Task: estimate the r2SCAN result for the crystalline TiZrN2/a-ZrO2 interface (remark: a learned potential made the glass; this method failed its lab check).
Answer: metal gate effective work function 3.536 eV